rVV10 gives the (100) surface of FeB-type hafnium monosilicide (space group No. 62) (10.4 Å slab) a density of states within about 0.2 eV of the Fermi level of 0.571 states/eV per atom.
DFT (PBE) gives CuInAl intermetallic (space group No. 69) a density of states within about 0.2 eV of the Fermi level of 0.352 states/eV per atom.
DFT (LDA) predicts that the (110) surface of titanium nickel germanide TiNiGe2 (space group No. 31) (9.8 Å slab) has a density of states within about 0.2 eV of the Fermi level of 0.656 states/eV per atom.
PW91 gives TiNbGe4 (space group F222) a density of states within about 0.2 eV of the Fermi level of 0.333 states/eV per atom.
DFT (PBE) gives a film with its surfaces parallel to the (001) planes of manganese phosphide (MnP) (approx. thickness 9 Å, Sb instead of the outermost P) a density of states within about 0.2 eV of the Fermi level of 0.678 states/eV per atom, a spin polarisation near the Fermi level of -28.17 % and a largest spin moment on one atom of 2.569 μB.
PBE+D3(BJ) predicts that rocksalt lutetium monosulfide has a density of states within about 0.2 eV of the Fermi level of 0.402 states/eV per atom and a mean Fermi velocity of 9.561 10⁵ m/s.
DFT (r2SCAN) gives TiSi (space group Cmmm) a density of states within about 0.2 eV of the Fermi level of 0.519 states/eV per atom and a mean Fermi velocity of 4.670 10⁵ m/s.
DFT (LDA) gives the (11-20) surface of TaSiC2 (space group No. 156) (8.0 Å slab) a density of states within about 0.2 eV of the Fermi level of 0.257 states/eV per atom.
DFT (PBE) predicts that Fe5Ni intermetallic (space group No. 166) has a density of states within about 0.2 eV of the Fermi level of 0.938 states/eV per atom, a spin polarisation near the Fermi level of -48.27 % and a largest spin moment on one atom of 2.806 μB.
DFT (r2SCAN) gives the (010) surface of Ni3Te2 (space group P21/m) (7.6 Å film) a density of states within about 0.2 eV of the Fermi level of 0.981 states/eV per atom.
DFT (r2SCAN) gives the (110) surface of CuSn4 intermetallic (space group No. 68) (8.3 Å slab) (remark: doubtful) a density of states within about 0.2 eV of the Fermi level of 0.326 states/eV per atom.
DFT (PBEsol) predicts that AgIn intermetallic (space group No. 12) has a density of states within about 0.2 eV of the Fermi level of 0.334 states/eV per atom and a mean Fermi velocity of 11.84 10⁵ m/s.
DFT (PBEsol) predicts that the (11-20) surface of CuFe intermetallic (space group No. 166) (4.9 Å slab) has a density of states within about 0.2 eV of the Fermi level of 0.899 states/eV per atom, a spin polarisation near the Fermi level of -56.31 % and a largest spin moment on one atom of 2.748 μB.
DFT (PBE) gives the cadmium tin telluride CdSnTe2 (space group No. 166) a density of states within about 0.2 eV of the Fermi level of 0.260 states/eV per atom and a mean Fermi velocity of 5.717 10⁵ m/s.
rVV10 predicts that an ultrathin sheet of B2CTe (space group No. 160) (1-layer-thick film) has a density of states within about 0.2 eV of the Fermi level of 0.194 states/eV per atom.
DFT (PBE) predicts that Cu2Sb-type manganese aluminum germanide has a density of states within about 0.2 eV of the Fermi level of 0.538 states/eV per atom, a spin polarisation near the Fermi level of -33.27 % and a largest spin moment on one atom of 1.829 μB. When it is measured, the ordered moment is 1.7 μB (Cu2Sb type, for Mn, M(I) site).
DFT (PBE) gives the (010) surface of WGeSi (space group No. 63) (8.1 Å slab) a density of states within about 0.2 eV of the Fermi level of 0.630 states/eV per atom.
DFT (PBEsol) gives MgAl intermetallic (space group No. 10) a density of states within about 0.2 eV of the Fermi level of 0.452 states/eV per atom.
DFT (LDA) gives the (001) surface of AgCu6 (space group C2/m) (11.5 Å film) a density of states within about 0.2 eV of the Fermi level of 0.267 states/eV per atom.
DFT (PBE) gives a film with its surfaces parallel to the (001) planes of RhCo intermetallic (approximately 8 Å in thickness, {10-11}-oriented in the parent hexagonal frame, platinum in place of the outermost cobalt) a density of states within about 0.2 eV of the Fermi level of 1.319 states/eV per atom, a spin polarisation near the Fermi level of -8.69 % and a largest spin moment on one atom of 1.875 μB.
DFT (PBE) predicts that IrMn intermetallic (space group No. 123) has a density of states within about 0.2 eV of the Fermi level of 0.921 states/eV per atom, a mean Fermi velocity of 5.095 10⁵ m/s, a spin polarisation near the Fermi level of 15.06 % and a largest spin moment on one atom of 1.140 μB.
DFT (r2SCAN) gives the (010) surface of Ta2NbCN2 (space group No. 38) (18.3 Å slab) a density of states within about 0.2 eV of the Fermi level of 0.324 states/eV per atom.
DFT (PBE) gives the (110) surface of tungsten molybdenum silicide W2MoSi6 (space group No. 12) (8.5 Å slab) a density of states within about 0.2 eV of the Fermi level of 0.384 states/eV per atom.
DFT (PBE) predicts that the (100) surface of HfZr5N6 (space group C2/m) (20.7 Å film) (remark: doubtful: the k-mesh, or the interpolation on it, may be too coarse) has a density of states within about 0.2 eV of the Fermi level of 0.348 states/eV per atom.
optB88-vdW predicts that the (11-20) surface of zirconium niobium carbide ZrNbC2 (space group No. 166) (4.8 Å slab) has a density of states within about 0.2 eV of the Fermi level of 0.560 states/eV per atom.
DFT (PBE) predicts that the (110) surface of zincblende gallium bismuthide (6.8 Å slab) has a density of states within about 0.2 eV of the Fermi level of 0.137 states/eV per atom.
AM05 gives the (001) surface of VPtNi (space group C2/c) (10.7 Å film) a density of states within about 0.2 eV of the Fermi level of 0.885 states/eV per atom.
DFT (PBEsol) gives the (010) surface of TiW intermetallic (space group No. 65) (6.8 Å slab) a density of states within about 0.2 eV of the Fermi level of 1.591 states/eV per atom.
DFT (r2SCAN) gives the (100) surface of Pt3Ni4 intermetallic (space group No. 12) (10.7 Å slab) a density of states within about 0.2 eV of the Fermi level of 0.759 states/eV per atom, a spin polarisation near the Fermi level of -49.97 % and a largest spin moment on one atom of 1.023 μB.
DFT (PBE) predicts that the (100) surface of rutile WO2 (space group P42/mnm) (12.5 Å film) has a density of states within about 0.2 eV of the Fermi level of 0.302 states/eV per atom.
DFT (LDA) gives the (11-20) surface of AlB2-type zirconium diboride (space group No. 191) (7.8 Å slab) (remark: doubtful: the k-mesh, or the interpolation on it, may be too coarse) a density of states within about 0.2 eV of the Fermi level of 0.438 states/eV per atom.
DFT (r2SCAN) gives Ta2NbGe4Si2 (space group No. 21) a density of states within about 0.2 eV of the Fermi level of 0.357 states/eV per atom.